Calculations on Ru2Si in Pnma with r2SCAN yield an energy of the cheapest swap of two unlike atoms of 1.59 eV.
With r2SCAN, we obtain for LaNi3CuZn in P2/m an energy of the cheapest swap of two unlike atoms of 0.00 eV.
With r²SCAN+rVV10, we obtain for Bi3TeSe3 in P21/m, No. 11 an energy of the cheapest swap of two unlike atoms of 0.99 eV.
With r²SCAN+rVV10, we obtain for PtGeTe in P213, No. 198 an energy of the cheapest swap of two unlike atoms of 0.58 eV.
With r2SCAN, we obtain for the manganese germanide Mn2Ge in P63/mmc, No. 194 an energy of the cheapest swap of two unlike atoms of 1.55 eV.
Calculations on Ag2ZnSiS4 in Pc, No. 7 with r²SCAN+rVV10 yield an energy of the cheapest swap of two unlike atoms of 0.52 eV.
With r2SCAN, we obtain for the Fe-Co compound Fe5Co in Cmmm, No. 65 an energy of the cheapest swap of two unlike atoms of 0.04 eV.
Calculations on HoNiGa4 in Cmcm with r2SCAN yield an energy of the cheapest swap of two unlike atoms of 1.20 eV.
With r2SCAN, we obtain for Th3NiSi2 in Pnma an energy of the cheapest swap of two unlike atoms of 1.04 eV.
Calculations on the molybdenum zinc nitride Mo3Zn3N in Fd-3m, No. 227 with r2SCAN yield an energy of the cheapest swap of two unlike atoms of 2.06 eV.
With r2SCAN, we obtain for the strontium magnesium arsenide Sr2Mg2As3 in C2/m, No. 12 (elements: metals) (remark: another defect is cheaper) an energy of the cheapest swap of two unlike atoms of 2.33 eV.
Calculations on the silver mercury indium sulfide AgHg2InS4 in I-42m, No. 121 (elements: metals) with r2SCAN yield an energy of the cheapest swap of two unlike atoms of 0.18 eV.